{"compound": "MgHf4InN2", "space_group": "P-6m2", "system": "neutral antisite hafnium on the indium sublattice, 32-atom cell, from the pure elements", "method": "MS1", "remark": "doubtful: it includes the strain energy of another functional's geometry", "formation energy E_f [eV]": 0.83}
{"compound": "InAsS4", "space_group": "I-4", "system": "cadmium replacing indium, 1 in 5", "method": "PBEsol", "remark": "doubtful: the moment doesn't fit the electron count, so bands are partly filled on this k-mesh", "calculated largest gap near E_F [eV]": 1.636, "calculated energy gap between occupied and unoccupied states [eV]": 0.000}
{"compound": "ordered GaTe0.5S0.5", "space_group": "C2/m", "system": "two-dimensional structure, 2 layers", "method": "HISS", "electron affinity χ [eV]": 3.83}
{"compound": "FeNb2Te3S3", "space_group": "Cm", "method": "r2SCAN+rVV10", "magnetization M [Bohr magnetons per atom]": 0.28}
{"compound": "CsAgBr2Cl", "space_group": "I4/mmm", "method": "r2SCAN", "a-axis length [Å]": 7.585, "unit cell dimension c [Å]": 11.00}
{"compound": "BaAg2BSe4", "space_group": "I-42m", "method": "r2SCAN+SOC", "density of electronic states g(E) within roughly 0.4 eV on either side of the Fermi level [states/eV per atom]": 0.337}
{"compound": "Zr6NbRh5", "space_group": "Immm", "method": "PBEsol", "Debye temperature from elastic constants [K]": 282.8}
{"compound": "Ta2Cr(0 0 1) surface", "space_group": "I4/mmm", "system": "9.7 Å film", "method": "PBEsol", "surface formation energy [J/m²]": 2.80}
{"compound": "CsCdAs", "space_group": "P4/nmm", "method": "PET-OMAD-S (machine-learned potential)", "formation enthalpy [eV/atom]": -0.43}
{"compound": "Nb5Mo3(1 1 0) surface", "space_group": "P4/mmm", "system": "11.3 Å film", "method": "r2SCAN", "surface formation energy [J/m²]": 2.58}
{"compound": "Ni5Si(0 0 1) surface", "space_group": "Pmmn", "system": "9.8 Å film", "method": "MS-PBEl", "magnetization M [Bohr magnetons per atom]": 0.35}
{"compound": "YFeGe2", "space_group": "R-3m", "system": "neutral Y vacancy, 32-atom cell", "method": "optB86b-vdW", "remark": "not the ground state", "density of electronic states g(E) within roughly 0.4 eV on either side of the Fermi level [states/eV per atom]": 0.860, "spin polarisation near the Fermi level [%]": -39.31, "maximum local spin moment [μ_B]": 1.902}
{"compound": "Ti16Al15Ge", "space_group": "I4/mmm", "method": "r2SCAN", "a-axis length [Å]": 11.23, "unit cell dimension c [Å]": 8.108}
{"compound": "KLiPdCl6", "space_group": "P312", "method": "PET-OMat-S (machine-learned potential)", "B_0 [GPa]": 14}
{"compound": "1T-CoSe2", "system": "two-dimensional structure, 2 layers", "method": "LDA", "vacuum work function [eV]": 5.53}
{"compound": "1T-SnSe2", "system": "iridium replacing tin, 1 in 9", "method": "r2SCAN+D3(BJ)", "a-axis length [Å]": 3.832, "unit cell dimension c [Å]": 5.962, "average nearest-neighbor distance at the 6-coordinate dopant site [Å]": 2.500, "relative change in volume per atom [%]": -3.877}
{"compound": "La2Au4AgGa3", "space_group": "C222", "system": "Li substituting for Au (site 2 of 3), 1 in 12", "method": "r2SCAN", "remark": "doubtful: the cells may differ in a second way, such as a distortion that only some of them made, so their differences needn't come from the stated change", "a-axis length [Å]": 6.339, "cell length b [Å]": 6.341, "unit cell dimension c [Å]": 10.57, "average nearest-neighbor distance at the 4-coordinate dopant site [Å]": 2.627, "relative change in volume per atom [%]": -0.371}
{"compound": "Ca2NBr", "space_group": "R-3m", "system": "neutral vacancy on the calcium sublattice, 28-atom cell", "method": "TPSS", "calculated largest gap near E_F [eV]": 2.105, "calculated energy gap between occupied and unoccupied states [eV]": 0.438}
{"compound": "Li2Sn2Se3", "space_group": "P-1", "system": "magnesium replacing lithium, 1 in 10", "method": "PBEsol", "a-axis length [Å]": 4.256, "cell length b [Å]": 6.613, "unit cell dimension c [Å]": 6.981, "average nearest-neighbor distance at the 6-coordinate dopant site [Å]": 2.700, "relative change in volume per atom [%]": 1.173}
{"compound": "DyAl3", "system": "(111) film, about 7 Å thick, with La for the outermost Dy", "method": "LDA", "remark": "doubtful", "magnetization M [Bohr magnetons per atom]": 0.41}
{"compound": "In2GaP3", "space_group": "P-4m2", "system": "neutral vacancy on the phosphorus sublattice (site 4 of 4), 24-atom cell", "method": "r2SCAN", "mean radial shift ⟨Δr⟩ of the defect's first neighbours (negative if inward) [Å]": -0.253, "largest displacement magnitude among host-lattice atoms [Å]": 0.261}
{"compound": "Mn5Si3-type Zr5Si3", "space_group": "P63/mcm", "system": "calcium replacing zirconium (15-fold site), 1 in 20", "method": "HSE06", "density of electronic states g(E) within roughly 0.4 eV on either side of the Fermi level [states/eV per atom]": 0.368}
{"compound": "Na4MgZnCl4Br4", "space_group": "Immm", "method": "HSE06", "calculated density [g/cm^3]": 2.936, "average nearest-neighbor distance ⟨d_NN⟩ [Å]": 2.637, "a-axis length [Å]": 7.755, "cell length b [Å]": 7.955, "unit cell dimension c [Å]": 11.79, "mean nearest-neighbour (NN) distance of magnesium for a coordination number of 6 [Å]": 2.634}
{"compound": "MgLaPd2", "space_group": "R-3m", "system": "neutral La vacancy, 64-atom cell", "method": "r2SCAN", "mean radial shift ⟨Δr⟩ of the defect's first neighbours (negative if inward) [Å]": -0.008, "largest displacement magnitude among host-lattice atoms [Å]": 0.206}